Simulation summary

| compound | symmetry | system | functional | remark | net spin moment of the cell [μB] | largest spin moment on one atom [μB] |
|---|---|---|---|---|---|---|
| HfSi3O8 | P2/m | N substituting for O (site 2 of 4), 6.25% N | PBEsol | - | 0.960 | 0.610 |
| antiperovskite Ca3PbO | Pm-3m | Cd substituting for Pb, 1 in 8 | AM05+U | doubtful: the moment doesn't fit the electron count, so bands are partly filled on this k-mesh | 0.994 | 0.050 |